DFT results

Task: estimate the r2SCAN result for Al₂Cu₃Pt₇ (C2/m).
Answer: E_form -0.4 eV/atom